First-principles data

compound & space group & method & result \\
\hline
Cs2SrCeO4 & P2/m & HSE & calculated direct gap E_g^dir 3.99 eV; calculated energy gap including spin-orbit interaction 3.85 eV \\
Mg2TeS & P3m1 & HSE & calculated direct gap E_g^dir 2.40 eV; calculated energy gap including spin-orbit interaction 2.11 eV; calculated direct gap E_g,dir with spin-orbit coupling included 2.11 eV \\
C32H34N4O2 & P-1 & HSE & calculated direct gap E_g^dir 1.97 eV \\
K3Bi3SnO8 & R-3m & r²SCAN & calculated direct gap E_g^dir 2.09 eV; calculated energy gap including spin-orbit interaction 1.36 eV \\